DFT results

crystal; symmetry; case; method; remark; ΔE_sub [eV]
NiAs-type TiSe; -; palladium substituting for titanium, site fraction 1/18; r2SCAN; -; 1.53
Y₄Se₃S; Pm3̄m, #221; titanium substituting for yttrium (next to 6 Se), site fraction 1/16; PBEsol; doubtful; 2.01
Cu2MnSiSe4; I-42m; Sb substituting for Si, 1 in 4; r2SCAN; -; 1.51
IrGe₄; P3₁21, #152; indium substituting for germanium (site 2 of 3), site fraction 1/24; PBEsol; -; 0.50
Ti2Al; I4/mmm; Pb substituting for Al, 1 in 9; PET-OMAD-S (machine-learned potential); -; 0.64
zinc-blende ZnSe; F4̄3m, #216; ruthenium substituting for zinc, site fraction 1/16; PBEsol; -; 3.62
La₆Sb₂AsTe₃; P1̄, #2; barium substituting for lanthanum (next to 2 As, 1 Sb and 3 Te), site fraction 1/18; HSE06; -; 0.28
4Hb-TaSe₂; -; sulfur substituting for selenium (site 2 of 2), site fraction 1/32; HSE06+D3(BJ); doubtful: the cells may differ in a second way, such as a distortion that only some of them made, so their differences needn't come from the stated change; -0.80
Sr₄MgZn₃; Pmm2, #25; hafnium substituting for strontium (next to 2 Mg and 5 Zn), site fraction 1/16; MACE-MPA-0 (machine-learned potential); -; 1.38
HgZn3Te4; R3m; Sb substituting for Te (site 4 of 4), 1 in 16; r2SCAN; -; 1.47
K₂OsO₂Cl₄; I4/mmm, #139; tellurium substituting for chlorine, site fraction 1/16; PBEsol; -; 2.44
Y3GeTe2; C2/m; Hf substituting for Y (site 2 of 2), 1 in 18; PBEsol; -; 1.78
In₂Al₄As₃Sb₃; P3m1, #156; bismuth substituting for antimony (site 3 of 3), site fraction 1/12; r2SCAN; -; 0.61
ScNbO₄; Pnc2, #30; tantalum substituting for niobium, site fraction 1/8; PET-OMat-S+D3(BJ) (machine-learned potential); -; -1.16
perovskite ZnGeO₃; Pnma, #62; magnesium substituting for germanium, site fraction 1/8; r2SCAN+D3(BJ); doubtful: it includes the strain energy of another functional's geometry; 1.42
Y₅AgZn₂; Fmmm, #69; lutetium substituting for yttrium (15-fold site), site fraction 1/20; PET-MAD-S 1.6 (machine-learned potential); -; 0.12
D022 Pd₃In; -; rhenium substituting for palladium (site 2 of 2), site fraction 1/24; HSE06; doubtful: it includes the strain energy of another functional's geometry; 3.27
In2Si2O7; C2/m; W substituting for In, 1 in 6; r2SCAN; -; 2.14
MoNi₉Al₂; P4/mmm, #123; zinc substituting for nickel (site 3 of 4), site fraction 1/36; r2SCAN+rVV10; doubtful: it includes the strain energy of another functional's geometry; 0.16
Ti₂In₅; P4/mbm, #127; mercury substituting for indium (site 1 of 2), site fraction 1/20; PBEsol; -; 0.12
hexagonal InGaO₃; -; beryllium substituting for gallium, site fraction 1/6; PBEsol; -; 1.39
Ta₈V; I4/mmm, #139; hafnium substituting for tantalum (14-fold site), site fraction 1/24; HSE06; doubtful: it includes the strain energy of another functional's geometry; 0.43
Pt₂Si; I4/mmm, #139; hafnium substituting for platinum, site fraction 1/16; r2SCAN; doubtful; 0.96
3R-AgInO₂; -; thallium substituting for indium, site fraction 1/7; r2SCAN; -; 2.80